Simulation summary

formula & space group & case & method & remark & defect formation energy [eV] \\
\hline
CoCuO3 & R-3 & neutral Co vacancy, 40-atom cell, from the pure elements & MS-B86bl & doubtful: it includes the strain energy of another functional's geometry & 3.66 \\
AcCoOsO₆ & P312, trigonal & neutral V_{O} center, 27-atom cell, from the pure elements & DFT-r2SCAN & doubtful & 3.35 \\
Mg₄AlNbO₈ & F4̄3m, cubic & neutral V_{Nb} center, 56-atom cell, from the pure elements & WC & doubtful: it includes the strain energy of another functional's geometry & 18.29 \\
InGaAsSb & P222₁, orthorhombic & neutral V_{As} center, 32-atom cell, from the pure elements & DFT-HSE06 & doubtful: it includes the strain energy of another functional's geometry & 2.86 \\